DFT results

PET-MAD-S 1.6 (machine-learned potential) gives KAgF2 (space group Pmma) (remark: doubtful: the cell and its end members may not have kept one structure) a ΔH_mix relative to AgF (P63/mmc) and KF (P63/mmc) of 48.42 meV per atom.